DFT results

| compound | symmetry | system | method | remark | substitution energy E_sub [eV] |
|---|---|---|---|---|---|
| Y2RhSi3 | P6_3/mmc, #194 | substitutional Lu on the Y site (next to 12 Si), 1 in 8 | PBEsol | - | 0.32 |
| NiAs-type titanium monoselenide | P6_3/mmc, #194 | substitutional Y on the Ti site, 1 in 18 | r2SCAN | - | -0.64 |
| TiCo6P4 | P-6m2, #187 | substitutional S on the P site (6-fold site), 1 in 12 | PBEsol | - | 0.79 |
| Nb3Si2 | P4/mbm | Cd substituting for Nb (4-fold site), 1 in 18 | LDA | - | 1.26 |
| Pd2Si | P31m | Fe substituting for Pd (11-fold site), 1 in 18 | HSE06 | doubtful: it includes the strain energy of another functional's geometry | 1.27 |
| Mg3ZrCu8 | P3m1, #156 | substitutional Fe on the Cu site (site 1 of 4), 1 in 24 | PBEsol | - | 0.97 |
| fluorite-type cobalt disilicide | Fm-3m, #225 | substitutional Pt on the Si site, 1 in 16 | PBEsol | - | 1.06 |
| Cd4Hg3S6Se | P1, #1 | substitutional Te on the S site (site 6 of 6), 1 in 12 | r2SCAN | - | 0.48 |
| Nb5Cu4Si4 | I4/m, #87 | substitutional Pd on the Cu site, 1 in 12 | SOGGA11 | doubtful: it includes the strain energy of another functional's geometry | -0.70 |
| LaIr4Zn8 | C2/m, #12 | substitutional In on the Zn site (next to 4 Ir and 6 Zn), 1 in 16 | MS0 | doubtful: it includes the strain energy of another functional's geometry | 0.41 |
| Ti2WMoSe8 | Imm2 | As substituting for Se (site 3 of 4), 1 in 16 | optB88-vdW | doubtful: it includes the strain energy of another functional's geometry | 1.77 |
| ZrNiSi | P4/nmm, #129 | substitutional Al on the Ni site, 1 in 8 | PBEsol | - | 0.55 |
| HfZrTiPd4As4 | Pm, #6 | substitutional Y on the Zr site, 1 in 4 | PET-MAD-S 1.6 (machine-learned potential) | - | -0.45 |
| SnNb2O6 | C2/c | V substituting for Nb, 1 in 8 | PET-MAD-S 1.6 (machine-learned potential) | - | 1.67 |
| AuInSn | F-43m | Ga substituting for In, 1 in 8 | HSE06 | - | 0.14 |
| Au5Ag | P-6m2, #187 | substitutional Zn on the Ag site, 1 in 4 | PBEsol | doubtful | -0.41 |
| Y6CuSe3S2 | C2/m, #12 | substitutional P on the S site, 1 in 8 | HSE06 | doubtful: it includes the strain energy of another functional's geometry | 0.64 |
| ordered W0.75Mo0.25Ge0.5Si1.5 | C2/m, #12 | substitutional Ga on the Si site (next to 3 Mo, 5 Si and 2 W), 1 in 18 | PBEsol | - | 0.55 |
| Ga3Al3P5As | P2, #3 | substitutional Ge on the Al site (next to 1 As and 3 P), 1 in 6 | r2SCAN+rVV10 | - | 2.19 |
| K2NiF4-type dicalcium silicate | - | substitutional W on the Ca site, 1 in 10 | HSE06 | doubtful: it includes the strain energy of another functional's geometry | 9.18 |
| pyrite-type tin dioxide | - | substitutional Ni on the Sn site, 1 in 16 | PBEsol | - | 4.18 |
| hcp gold | P6_3/mmc, #194 | substitutional Zn, 1 in 36 | PBEsol | doubtful | -0.69 |
| NaHf2VF11 | C2/m, #12 | substitutional Cl on the F site (site 1 of 5), 1 in 22 | PBEsol | doubtful: two programs disagree under PBEsol | 2.94 |
| RbZnInAs2 | C2/m, #12 | substitutional Cd on the Zn site, 1 in 6 | HSE06 | - | 0.23 |
| ordered ZnS0.5Se0.25Te0.25 | P3m1, #156 | substitutional Br on the Te site (site 1 of 2), 1 in 8 | PET-MAD-S 1.6 (machine-learned potential) | - | -0.39 |
| HfTi4NbN6 | P4mm, #99 | substitutional Zr on the Hf site, 1 in 4 | HSE06 | - | 0.03 |
| magnesium cyanamide (MgCN2) | Pnma, #62 | substitutional O on the N site (site 2 of 2), 1 in 16 | r2SCAN+rVV10 | - | -0.34 |
| ordered Cd0.5Zn0.5S0.75Te0.25 | Pm, #6 | substitutional Ga on the Zn site (next to 3 S and 1 Te), 1 in 8 | PBEsol | - | 1.04 |
| ordered Mg0.125Cd0.875O | P3m1, #156 | substitutional Cu on the Cd site (site 2 of 3), 1 in 21 | SevenNet-0 (machine-learned potential) | - | 1.68 |
| BaGe2As2 | P4_2mc, #105 | substitutional Se on the As site, 1 in 16 | LDA | doubtful: it includes the strain energy of another functional's geometry | -0.47 |
| AgCuHgSiSe4 | I-4 | In substituting for Hg, 1 in 4 | HSE06 | doubtful: it includes the strain energy of another functional's geometry | 0.10 |
| Cs3SbTe3 | R3m, #160 | substitutional Zn on the Sb site, 1 in 4 | MACE-MPA-0+D3(BJ) (machine-learned potential) | - | 0.18 |